Computed values

DFT (PBEsol) predicts that cubic perovskite SrVO3 (remark: doubtful) has a highest spin moment of any atom of 0.254 μB.